A substitutional In impurity at the Hf site complexed with a substitutional Nb impurity at the Hf site (InHf–NbHf) in monoclinic hafnium dioxide (P2_1/c) (charge +1, spin 1/2, about C1 symmetry, nucleus: Hf with 7 O at 2.04 to 2.23 Å, 2.23 Å from the atom with the most spin) was studied in r2SCAN on HSE06 geometries (remark: the isotropic part lacks core polarization), where its ¹⁷⁷Hf isotropic hyperfine parameter a_iso equals -14.2 MHz and its ¹⁷⁷Hf anisotropic hyperfine parameter b (A∥ = a + 2b) equals -0.63 MHz.